DFT results

Formula, System, Functional, Remark, Shortest C–H bond length [angstrom], Largest bond length d(C–H) [angstrom], C–N bond length [angstrom], Height above the topmost non-hydrogen atom of the adsorbate-free surface [angstrom]
"hydroxylated α-cristobalite SiO2(101) (single silanols, 4.9 OH/nm²)", "C atom (in C4H13N2Si; bonded to 3 H and N; one of 4 alike) of the adsorbed product of the step O-H* + SiH(NMe2)3 → O-SiH(NMe2)2* + HNMe2, 0.61 nm⁻² coverage", r2SCAN+rVV10, the product may have lower forms, 1.09, 1.10, 1.47, 1.6